Calculated properties

r²SCAN+rVV10 gives antipolar o-ZrO2 (Pbca) with 3.12% anion-site N doping compensated by V_O on 1.56% of O sites (epitaxially constrained to the polar phase's 0% biaxially strained (111) plane, in its own most stable orientation, Zr32O61N2 cell) a cell volume per cation of 33.89 Å3 and a half the trace of the in-plane stress tensor (tensile positive) of 0.8 GPa.
r²SCAN+rVV10 predicts that Y-doped polar orthorhombic Hf0.75Zr0.25O2 (Pca2₁) with Y on 12.5% of cation sites and charge-compensating vacancies on 3.12% of O sites (zero stress, single Hf21Zr7Y4O62 SQS, homogeneous polarization switching via Pbcm, O ions crossing the cation planes) has a transition-state cell volume normalized per cation site of 33.53 Å3 and a calculated band gap (at the transition state) of 3.7 eV.
r²SCAN+rVV10 predicts that Sc/W co-substituted Pca2₁ HfO2 (Sc on 12.5% of cation sites, W on 6.25% of cation sites) (stress-free, single Hf26Sc4W2O64 special quasirandom structure, collective polarization reversal through the nonpolar tetragonal intermediate) (remark: the tetragonal structure is distorted) has a transition-state cell volume normalized per cation site of 33.34 Å3 and a calculated band gap (at the transition state) of 3.0 eV.
r²SCAN+rVV10 predicts that wurtzite AlN with 6.25% Ca on the cation sublattice compensated by V_N on 2.08% of N sites (zero stress, single Al45Ca3N47 SQS, lowest-energy unconstrained switching path found, 48 f.u. reversed) has a transition-state cell volume normalized per cation site of 21.77 Å3, a (c/a)_TS of 1.599 and a calculated band gap (at the transition state) of 2.0 eV.